Computed values

Compound, Case, Functional, Remark, Electron work function [eV]
AuInS2 (gold indium sulfide), "2D sheet, on the lattice of AuInSe2", HSE06, doubtful: this k-mesh is coarse for a metal, 4.72
MnPS3, 2D sheet, PBEsol, -, 4.46
TiBr3, "sheet, +1.5% uniaxial strain along a shortest lattice vector", PBEsol, -, 4.88
CrTaSe4 (chromium tantalum selenide), "2D sheet, -0.8% uniaxial strain along a shortest lattice vector", optB88-vdW, -, 5.36
WSe2 (tungsten selenide), "2D sheet, +6% uniaxial strain in its plane, at right angles to a shortest lattice vector", HSE06, -, 5.05
Cu3GeSe4, sheet, PBE, doubtful, 4.89
Nb2SeTe3, "sheet, +1.6% uniaxial strain along a shortest lattice vector, other dimensions held", PW91, -, 5.16
TaMoSe4 (tantalum molybdenum selenide), 2D sheet, PBE, -, 5.41
TiSnSe4 (titanium tin selenide), "2D sheet, +1.5% biaxial strain in its plane", r2SCAN, -, 6.08
VTe2, "sheet, on the lattice of MoTe2", PBEsol, -, 5.03
ReSSe, "sheet, on the lattice of WSSe", PBEsol, -, 4.28
NiO (nickel oxide), 2D sheet, PBE, -, 4.91